Relaxed structures from a DFT study of interstitial Cu near the interface of SiO2 on Si(001) (model 2)

They can include metastable forms and reference structures, such as a clean host or a free molecule. Learned potentials proposed many of the starting structures, and made any amorphous part.

A periodic cell (CuH12O168Si334, charge +1), relaxed in HSE06:
515
Lattice="12.1738 12.1738 0 -12.1738 12.1738 0 0.0833 -0.0539 29.9199" pbc="T T T"
H -0.072 8.162 0.075
H -0.073 20.338 0.076
Si -3.125 6.942 0.232
Si -3.126 19.116 0.232
Si -5.144 10.745 0.552
Si 7.028 10.743 0.553
Si 4.106 5.251 0.687
O -4.337 7.925 0.692
O 7.836 7.923 0.695
Si 4.106 17.424 0.686
Si -11.242 12.576 0.838
Si 0.932 12.576 0.837
O -3.577 5.571 0.958
O -3.576 17.744 0.957
Si -2.121 3.007 1.111
O 3.889 6.799 1.091
Si -1.028 7.747 1.113
Si -2.122 15.181 1.112
O 3.89 18.972 1.09
Si -1.029 19.922 1.114
Si 0.012 4.096 1.238
O -10.13 11.426 1.172
O 2.044 11.426 1.172
H -8.648 13.397 1.168
H 3.526 13.396 1.167
Si -7.262 13.927 1.245
Si 4.913 13.926 1.244
Si 0.012 16.269 1.239
Si -1.262 11.636 1.284
Si 10.911 11.636 1.284
O 2.985 9.097 1.91
O 2.986 21.271 1.91
Si -4.863 8.844 1.959
Si 7.31 8.844 1.961
Si -6.02 12.222 2.227
Si 6.153 12.221 2.227
Si 1.128 2.334 2.308
Si -3.44 4.587 2.256
Si 1.128 14.508 2.308
Si -3.44 16.761 2.256
Si 3.543 7.652 2.436
Si -7.434 15.929 2.383
Si 4.74 15.929 2.382
Si 3.544 19.825 2.434
Si -0.129 6.065 2.484
Si -1.182 9.647 2.486
Si -9.66 10.561 2.473
Si 2.514 10.561 2.473
Si -2.251 13.32 2.5
Si 9.923 13.32 2.499
Si -0.13 18.239 2.483
Si -1.182 21.822 2.486
Si -6.585 8.005 3.524
Si 5.588 8.006 3.526
Si -3.145 9.187 3.634
Si 9.029 9.188 3.636
Si -7.816 11.494 3.624
Si 4.358 11.493 3.625
Si -4.242 12.831 3.649
Si 7.932 12.831 3.648
Si -5.438 16.442 3.55
Si 6.737 16.442 3.55
Si 2.956 3.002 3.685
Si 1.791 6.674 3.714
Si 2.956 15.175 3.685
Si 1.791 18.846 3.712
Si -1.903 5.456 3.841
Si 0.636 10.217 3.841
Si -1.903 17.63 3.84
Si 0.635 22.391 3.842
Si -0.526 1.812 3.886
Si -0.526 13.985 3.886
Si -6.043 6.124 4.903
Si 6.129 6.124 4.904
Si -7.234 9.716 5.028
Si 4.939 9.716 5.03
Si -3.682 10.992 5.028
Si 8.491 10.993 5.029
Si -8.495 13.337 4.978
Si 3.679 13.336 4.978
Si -4.866 14.648 4.999
Si 7.31 14.647 4.998
Si 2.389 4.833 5.055
Si -2.539 7.351 5.054
Si 0.048 12.103 5.134
Si 2.39 17.007 5.054
Si -2.539 19.524 5.054
Si 0.047 24.277 5.135
Si -1.202 3.652 5.168
Si 1.222 8.425 5.179
Si -1.201 15.826 5.168
Si 1.221 20.597 5.176
Si 4.29 5.476 6.309
Si 4.291 17.648 6.307
Si -4.32 6.701 6.411
Si -0.676 7.884 6.437
Si -9.07 9.089 6.404
Si 3.104 9.091 6.409
Si -5.468 10.359 6.413
Si 6.704 10.359 6.414
Si -1.836 11.534 6.407
Si 10.335 11.536 6.409
Si -10.279 12.735 6.416
Si 1.895 12.734 6.418
Si -6.687 14.001 6.353
Si 5.489 13.998 6.35
Si -3.062 15.203 6.43
Si 9.112 15.204 6.431
Si -4.321 18.875 6.41
Si -0.675 20.058 6.437
Si 0.618 4.268 6.491
Si 0.619 16.442 6.49
Si 3.68 7.267 7.745
Si -6.078 12.185 7.74
Si 6.096 12.185 7.741
Si -7.293 15.831 7.714
Si 4.888 15.829 7.709
Si 3.682 19.441 7.741
Si 1.25 2.394 7.769
Si -3.672 4.87 7.765
Si -0.034 6.086 7.817
Si -4.895 8.528 7.771
Si 7.278 8.527 7.77
Si -1.235 9.725 7.783
Si -9.693 10.915 7.766
Si 2.482 10.918 7.774
Si -2.433 13.362 7.759
Si 9.739 13.364 7.763
Si 1.253 14.568 7.769
Si -3.673 17.044 7.763
Si -0.031 18.261 7.817
Si -1.237 21.898 7.782
Si -0.589 1.775 9.115
Si 3.068 3.034 9.109
Si 1.831 6.714 9.115
Si -6.71 7.911 9.129
Si 5.463 7.915 9.13
Si -3.065 9.116 9.124
Si 9.106 9.117 9.124
Si 0.623 10.329 9.112
Si -7.884 11.562 9.108
Si 4.291 11.57 9.117
Si -4.249 12.754 9.107
Si 7.922 12.756 9.109
Si -0.588 13.945 9.111
Si 3.077 15.203 9.102
Si -5.486 16.421 9.12
Si 6.689 16.418 9.12
Si 1.836 18.887 9.114
Si 0.622 22.507 9.107
Si -1.855 5.457 9.152
Si -1.856 17.632 9.15
Si 2.434 4.871 10.444
Si -1.229 15.768 10.449
Si 2.461 17.043 10.432
Si -1.23 3.594 10.456
Si -6.07 6.094 10.466
Si 6.099 6.095 10.469
Si -2.446 7.313 10.485
Si 1.228 8.532 10.502
Si -7.304 9.752 10.48
Si 4.869 9.755 10.483
Si -3.647 10.943 10.485
Si 8.527 10.944 10.485
Si 0.023 12.131 10.504
Si -8.515 13.364 10.472
Si 3.671 13.375 10.487
Si -4.883 14.561 10.454
Si 7.289 14.56 10.46
Si -2.448 19.486 10.485
Si 1.234 20.712 10.493
Si 0.019 24.303 10.503
Si 0.624 16.398 11.746
Si 0.598 4.248 11.778
Si 4.266 5.485 11.796
Si -4.26 6.722 11.842
Si -0.627 7.936 11.844
Si -5.477 10.357 11.829
Si 6.69 10.378 11.829
Si -6.689 13.93 11.832
Si -3.055 15.132 11.803
Si 9.118 15.127 11.803
Si 4.281 17.651 11.804
Si -4.271 18.92 11.847
Si -0.626 20.122 11.833
Si -9.127 9.188 11.857
Si 3.048 9.183 11.858
Si -1.807 11.497 11.86
Si 10.363 11.498 11.862
Si -10.317 12.736 11.864
Si 1.863 12.732 11.864
Si 5.485 13.964 11.861
Si 1.236 2.435 13.123
Si -3.671 4.816 13.077
Si -0.053 6.067 13.117
Si 3.689 7.331 13.133
Si 1.259 14.611 13.124
Si -7.325 15.787 13.103
Si -3.674 17.004 13.07
Si 0.029 18.245 13.052
Si 3.706 19.511 13.12
Si -4.819 8.593 13.202
Si 7.344 8.617 13.205
Si -6.147 12.109 13.249
Si -2.461 13.308 13.192
Si 9.707 13.303 13.198
Si 4.907 15.831 13.164
Si -1.189 9.719 13.312
Si -9.743 10.945 13.336
Si 2.436 10.94 13.336
Si 6.031 12.128 13.258
Si -1.189 21.893 13.316
Si -0.583 1.787 14.435
Si -1.901 5.415 14.448
Si 1.799 6.739 14.36
Si -0.572 13.958 14.422
Si -1.822 17.652 14.376
Si 1.829 18.916 14.361
Si 3.065 3.027 14.484
Si -6.648 7.958 14.497
Si 5.518 7.979 14.499
Si 3.085 15.211 14.486
Si -5.52 16.418 14.46
Si 6.746 16.435 14.514
Si -4.294 12.661 14.565
Si 7.869 12.692 14.586
Si -3.036 9.154 14.681
Si 9.12 9.192 14.686
Si 0.607 10.34 14.749
Si -7.91 11.492 14.743
Si 4.264 11.5 14.741
Si 0.602 22.525 14.755
Si 2.542 4.98 15.661
Cu -3.432 16.468 15.721
Si 2.558 17.161 15.672
Si -1.206 3.59 15.761
Si -5.811 6.199 15.793
Si -2.769 7.103 15.846
Si -4.836 14.542 15.841
Si 7.399 14.613 15.84
Si -1.13 15.761 15.778
Si -5.852 18.359 15.756
Si -2.729 19.307 15.802
Si -8.528 13.448 15.947
Si 3.664 13.459 15.947
Si 1.176 20.526 15.944
Si -0.03 0.144 16.005
Si 1.159 8.343 15.958
Si -0.007 12.318 15.992
Si -7.312 9.562 16.101
Si 4.857 9.574 16.112
Si -3.695 10.962 16.136
Si 8.48 10.994 16.152
O -4.237 18.64 16.319
O -4.3 6.652 16.411
Si 0.612 4.476 16.921
Si 4.218 6.037 16.997
Si 0.64 16.696 16.962
Si 4.237 18.205 17.007
Si -0.69 7.278 17.104
Si -0.672 19.483 17.09
Si -2.058 12.4 17.207
Si 10.101 12.446 17.239
Si -6.659 14.154 17.21
Si 5.562 14.158 17.181
Si -2.808 14.708 17.23
Si 9.348 14.772 17.174
Si 3.207 8.221 17.273
Si -10.395 13.093 17.336
Si 1.791 13.111 17.333
Si 3.218 20.386 17.275
Si -5.435 9.962 17.536
Si 6.745 9.964 17.536
O -0.052 5.844 17.556
O -0.061 18.049 17.585
O -6.856 15.529 18.045
O 5.307 15.506 18.051
H -10.017 11.969 18.227
H 2.15 11.987 18.232
O 6.008 13.016 18.233
O -6.192 13.03 18.268
Si 1.461 3.015 18.496
O -0.84 8.054 18.511
Si 1.461 15.194 18.515
O -0.851 20.304 18.464
O -3.051 3.365 18.629
Si 4.27 4.418 18.675
O -3.046 15.451 18.686
Si 4.276 16.578 18.682
O 2.993 8.493 18.881
O 2.996 20.672 18.879
O 2.9 3.614 18.997
Si -6.166 11.606 19.02
Si 6.02 11.614 19.017
O 2.895 15.792 19.022
O -2.219 10.159 19.135
O 9.896 10.171 19.186
Si -4.889 8.401 19.348
Si 7.292 8.401 19.345
O -3.336 7.866 19.413
Si -1.666 11.654 19.389
Si 10.487 11.661 19.402
O -3.333 20.02 19.382
O -5.912 7.134 19.495
O 6.26 7.141 19.495
Si -1.916 8.637 19.537
Si -1.929 20.821 19.526
O -7.645 11.353 19.63
O 4.536 11.372 19.625
O 0.494 2.961 19.789
O -0.103 11.717 19.843
O 0.474 15.124 19.795
O -0.118 23.866 19.851
O 4.882 4.95 20.068
O 4.89 17.114 20.073
O -5.107 11.69 20.242
O 7.07 11.708 20.247
Si 8.907 15.387 20.232
Si -3.267 15.347 20.298
Si 2.938 8.315 20.492
O 7.896 14.163 20.502
Si 2.938 20.483 20.49
Si 5.388 6.37 20.645
H -5.108 9.222 20.559
H 7.099 9.225 20.558
O -2.528 12.231 20.627
O 9.645 12.258 20.648
O -4.279 14.132 20.596
Si 5.391 18.537 20.645
O -9.849 12.187 20.794
O 2.335 12.192 20.799
O -1.848 2.89 20.923
O 1.445 7.897 20.944
O 1.444 20.056 20.929
O -1.191 20.798 20.947
O -3.918 4.501 20.972
O 4.077 7.263 20.987
O -1.19 8.652 20.965
Si -8.529 11.255 20.977
Si 3.659 11.263 20.973
Si -4.05 12.599 21.045
Si 8.119 12.652 21.023
O -1.844 15.051 20.985
O -3.923 16.656 20.987
O 4.077 19.432 20.982
Si -0.27 2.767 21.19
O -8.945 9.72 21.198
O 3.242 9.728 21.19
Si -11.425 12.108 21.169
Si 0.761 12.109 21.172
Si -0.258 14.934 21.215
Si 0.028 7.904 21.727
Si 0.028 20.066 21.716
O 0.181 1.324 21.752
O -0.458 6.372 21.822
O 0.199 13.493 21.772
O -0.454 18.534 21.82
O -5.851 5.994 21.922
O -5.851 18.17 21.918
O -7.637 11.698 22.236
O 4.549 11.7 22.235
O 0.115 3.855 22.297
O 0.629 10.976 22.283
O 0.144 16.027 22.31
Si -4.831 16.962 22.313
Si 7.352 16.961 22.302
O 0.63 23.163 22.295
H -4.217 12.407 22.485
H 7.932 12.522 22.469
O 6.593 15.593 22.744
O -5.599 15.604 22.759
Si -0.168 5.284 22.966
Si -0.161 17.457 22.973
O 0.117 8.635 23.176
O 0.118 20.807 23.159
O -3.918 5.217 23.578
Si 0.047 10.209 23.562
O -3.922 17.396 23.584
Si 0.047 22.377 23.561
O 1.147 5.776 23.738
O -7.195 13.734 23.736
O 4.987 13.736 23.733
O 1.144 17.964 23.748
O -1.462 10.744 23.806
O 10.711 10.733 23.808
Si -7.571 12.172 23.774
Si 4.61 12.175 23.773
O -1.363 5.298 24.033
O -1.365 17.463 24.029
Si -6.07 14.817 24.096
Si 6.115 14.819 24.086
O -9.018 11.914 24.444
O 3.162 11.921 24.44
Si -2.753 4.792 24.628
O -6.451 11.386 24.613
O 5.725 11.386 24.617
Si -2.756 16.966 24.63
O -2.625 3.181 24.756
O -3.964 10.626 24.792
O 8.211 10.623 24.793
O -4.847 14.041 24.834
O 7.333 14.044 24.834
O -2.634 15.355 24.756
O 0.979 10.501 24.856
O 0.977 22.658 24.859
O 3.225 5.23 25.041
O 5.605 6.344 24.968
O -5.851 8.872 24.974
O 6.324 8.869 24.968
Si -2.448 11.095 25.039
Si 9.726 11.092 25.04
O 3.228 17.403 25.036
O 5.605 18.524 24.968
O -6.717 15.907 25.081
O 5.466 15.914 25.064
Si 1.641 5.404 25.214
O -2.524 12.712 25.227
O 9.654 12.709 25.225
Si 1.647 17.582 25.218
Si -5.447 10.384 25.36
Si 6.728 10.382 25.36
Si 4.733 5.093 25.511
Si -9.79 10.978 25.501
Si 2.388 10.987 25.499
Si -3.348 14.089 25.455
Si 8.833 14.089 25.453
Si 4.738 17.268 25.503
O 0.97 3.98 25.639
O 0.972 16.158 25.64
Si -6.137 7.595 25.9
Si 6.037 7.593 25.895
O -8.87 9.713 25.906
O 3.302 9.717 25.901
O -2.992 5.468 26.082
O -2.989 17.643 26.084
O 1.259 6.622 26.212
O -1.861 10.193 26.241
O 10.312 10.192 26.244
O 1.27 18.797 26.222
O -9.273 14.618 26.573
O 2.902 14.622 26.575
Si 1.373 2.911 26.794
O -4.815 7.238 26.754
O 7.359 7.239 26.75
Si 1.374 15.088 26.794
O 0.44 1.564 26.856
O -7.336 7.9 26.936
O 4.836 7.901 26.928
O -10.048 11.759 26.886
O 2.131 11.765 26.886
O 0.441 13.741 26.855
O -5.517 10.548 26.988
O 6.657 10.541 26.987
O -3.411 14.385 27.038
O 8.769 14.383 27.037
O 4.734 5.148 27.125
O 4.737 17.316 27.118
H -8.558 14.809 27.185
H 3.617 14.812 27.187
Si -3.91 6.019 27.295
Si -8.451 8.994 27.302
Si 3.721 8.995 27.295
Si -3.91 18.195 27.295
O -0.16 8.509 27.516
O -0.159 20.683 27.519
Si 1.081 7.433 27.602
Si -1.048 9.88 27.589
Si 1.084 19.609 27.61
Si -1.05 22.053 27.592
Si -11.28 12.406 27.693
Si 0.896 12.408 27.692
O -4.876 16.978 27.777
O 7.299 16.975 27.777
O 2.417 8.294 27.937
O -0.171 11.212 27.874
O 2.419 20.47 27.948
O -0.174 23.386 27.878
O -6.754 15.082 28.103
O 5.42 15.079 28.101
O 1.16 3.697 28.173
O 1.157 15.873 28.172
Si -6.409 16.672 28.166
Si 5.765 16.669 28.163
O -7.753 10.038 28.336
O 4.419 10.036 28.333
O -6.69 12.458 28.293
O 5.486 12.454 28.292
Si -6.347 10.862 28.371
Si 5.826 10.858 28.37
O -3.041 6.58 28.546
O -2.886 12.33 28.532
O 9.288 12.327 28.533
O -3.043 18.757 28.546
Si -3.308 13.89 28.556
Si 8.868 13.889 28.555
O 0.91 6.283 28.746
O -2.171 9.792 28.777
O 0.91 18.458 28.753
O -2.173 21.963 28.78
Si -6.324 13.838 29.06
Si 5.851 13.835 29.058
O -10.902 12.904 29.19
O 1.271 12.905 29.189
Si 1.302 4.797 29.321
O -4.732 13.977 29.307
O 7.443 13.976 29.304
Si 1.301 16.971 29.323
O -2.321 2.651 29.426
O -2.322 14.827 29.426
Si -2.779 11.092 29.607
Si 9.393 11.09 29.609
O -6.697 17.29 29.62
O 5.475 17.289 29.616
O 2.862 4.743 29.801
O 2.861 16.914 29.802
